Calculated properties

- a-InGaZnO4 at a low density of 4.75 g/cm³, In atom (bonded to 5 O; 2.49 Å from the defect) at an O vacancy (charge +2; the missing O was bonded to 3 In; nearest metals In at 2.3 Å, In at 2.5 Å, In at 2.7 Å, Ga at 3.2 Å and Ga at 3.6 Å): HSE06 on r2SCAN geometries (remark: such values missed their lab check, which had only other elements; a learned potential made the glass) ¹¹⁵In NMR quadrupolar coupling parameter C_Q -240 MHz